Computed values

| Formula | Space group | Case | Theory | Result |
|---|---|---|---|---|
| MgZnZr2Bi2 | Imma | - | LDA | calculated E_gap 0.0 eV |
| Pt2Te | P6_3/mmc, no. 194 | +4.5% uniaxial strain along [1-100], other dimensions held | HSE | calculated E_gap 0.0 eV |
| YCuS2 | P3m1 | - | HSE | calculated E_gap 2.5 eV |
| NbZr2CN2 | I4mm, no. 107 | - | r2SCAN+SOC | heat of formation -1.4 eV per atom |